crystal & symmetry & system & method & minimum H-V distance [Å] & minimum H-N distance [Å] & shortest distance from H to any V site of the undistorted host lattice [Å] \\
\hline
VN & P6̄m2, hexagonal & H in an interstitial position (Hᵢ), most stable position, H coordination: 3 V + 6 N & DFT (r2SCAN) & 1.63 & 2.09 & 1.58 \\